Calculated properties

Ga5AlP4As2 in Cm by TPSS (remark: doubtful) → mean electron mass 0.13 m_e
cubic perovskite CdKF₃, using the RbCdF₃ cell parameters by r²SCAN → mean electron mass 0.47 m_e
CsCN in No. 160 by LDA → mean electron mass 0.65 m_e
NbOBrI2 in C2/m, -0.5% biaxial strain in the (010) plane by r2SCAN+D3(BJ) → mean electron mass 2.20 m_e
SOCl₂ in No. 11 by PBEsol+D3 (remark: doubtful) → mean electron mass 3.06 m_e
Mn2HgS2Te in Imm2 by r²SCAN (remark: not the ground state; doubtful) → mean electron mass 0.82 m_e
C₁₃H₁₀N₄O₅ in No. 5 by rVV10 (remark: doubtful) → mean electron mass 3.79 m_e
Tl₂BaSe₂O₈ in No. 166 by vdW-DF-cx → mean electron mass 0.70 m_e
RbLaSe2 in R-3m, on the lattice of RbLaS2 by PBEsol+D3 → mean electron mass 0.47 m_e
MoSrS₄ in No. 141, under biaxial strain of +4.5% in the (001) plane by GLLB-SC → mean electron mass 0.80 m_e
CSe₂ in No. 205, 1 GPa by GLLB-SC → mean electron mass 1.61 m_e
C₈H₈OS₂ in No. 2, under biaxial strain of +0.5% in the (001) plane by r2SCAN+D3(BJ)-ATM → mean electron mass 4.92 m_e
Sc₂CdS₄ in No. 166 by rev-vdW-DF2 → mean electron mass 0.86 m_e
C₁₀H₄F₂O₂S in No. 62 by r2SCAN+rVV10 → mean electron mass 2.47 m_e
CuSiAsS in No. 160 by LAK → mean electron mass 0.28 m_e
ZnSb₂O₆ in No. 12, 5 GPa by PBEsol → mean electron mass 0.21 m_e
In4AlP3Sb2 in Imm2 by HSE06 → mean electron mass 0.07 m_e
Nb₂O₅ in No. 2, 12 GPa by AK13 (remark: doubtful) → mean electron mass 1.48 m_e; vs experimental value: Nb2O5 (α): electron mass = 4 m_e (oxygen-deficient, n-type, Seebeck effect)
SnNa₂SeTe in No. 11 by BLYP → mean electron mass 0.29 m_e
PbB₂ZrO₆ in No. 148 by HSE06 → mean electron mass 1.01 m_e
Ti₇HfO₁₆ in No. 1, -2% uniaxial strain parallel to [001] by GFN1-xTB (tight binding) (remark: doubtful) → mean electron mass 3.14 m_e
P₄SeO₇ in No. 2, 8 GPa by TASK → mean electron mass 0.73 m_e
antipolar orthorhombic ZrO₂, (001) in-plane biaxial strain of +1.6%, no out-of-plane cell relaxation by r²SCAN → mean electron mass 1.42 m_e
W₃Se₂Te₄ in No. 156, -1.6% uniaxial strain parallel to [11̄00] by r2SCAN+rVV10 → mean electron mass 0.43 m_e
CaF2 in Fm-3m by PBEsol → mean electron mass 0.55 m_e
B₂CSe in No. 122 by mBEEF → mean electron mass 0.34 m_e
Pb₂SrTe₃ in No. 164 by WC → mean electron mass 0.16 m_e
La2SnI2 in R-3m by optPBE-vdW → mean electron mass 0.44 m_e
SnGe3O6 in R3 by optPBE-vdW → mean electron mass 1.33 m_e
CdLiLaAs₂ in No. 156, under biaxial strain of +0.75% in the (0001) plane by WC → mean electron mass 0.47 m_e
CS2 in P42/mnm, +1.5% biaxial strain in the (001) plane by vdW-DF (remark: doubtful) → mean electron mass 1.71 m_e
CF₄ in No. 36 by r2SCAN+D3(BJ) → mean electron mass 0.67 m_e